Computed values

compound & space group & system & functional & remark & result \\
\hline
PbVO$_2$H & P4/mmm, #123 & - & PBEsol+DMFT & not the ground state & largest lasting moment of a d shell in the paramagnet 1.757 μB; largest instantaneous moment of a d shell 2.174 μB; mass enhancement of the quasiparticles 5.103 \\
VZn$_3$ & Fmmm, #69 & - & PBEsol+DMFT & - & largest lasting moment of a d shell in the paramagnet 2.703 μB; largest instantaneous moment of a d shell 3.167 μB \\
Sr2Cr3As2O2 & I-4m2 & - & PBEsol+DMFT & - & largest lasting moment of a d shell in the paramagnet 3.664 μB; largest instantaneous moment of a d shell 3.855 μB \\
ordered Hf$_{0.5}$Ti$_{0.5}$Au & P4mm, #99 & -2.25% isotropic strain within the (001) plane & PBEsol+DMFT & - & largest lasting moment of a d shell in the paramagnet 0.113 μB; largest instantaneous moment of a d shell 1.638 μB; mass enhancement of the quasiparticles 1.077 \\
FePt & P4/nmm & - & PBEsol+DMFT & - & largest lasting moment of a d shell in the paramagnet 2.203 μB; largest instantaneous moment of a d shell 2.602 μB \\
Co2Sn2Si & P-3m1 & - & PBEsol+DMFT & - & largest lasting moment of a d shell in the paramagnet 0.120 μB; largest instantaneous moment of a d shell 1.347 μB; mass enhancement of the quasiparticles 1.257 \\
AuCoS$_2$ & R-3m, #166 & - & PBEsol+DMFT & - & largest lasting moment of a d shell in the paramagnet 0.000 μB; largest instantaneous moment of a d shell 1.259 μB \\
Mn$_2$FeGe$_3$ & Cmmm, #65 & - & PBEsol+DMFT & - & largest lasting moment of a d shell in the paramagnet 1.946 μB; largest instantaneous moment of a d shell 2.595 μB \\